Computed values

amorphous-phase InGaZnO4, In atom (bonded to 5 O; 2.06 Å from the defect) at an O vacancy (charge +2; the missing O was bonded to 1 In, 1 Ga and 1 Zn; nearest metals In at 2.1 Å, Ga at 2.3 Å, Zn at 2.4 Å, In at 3.0 Å and In at 3.4 Å) by r2SCAN (remark: such values missed their lab check, which had only other elements; a learned potential made the glass) => ¹¹⁵In quadrupolar coupling constant C_Q -76 MHz, η (EFG) 0.86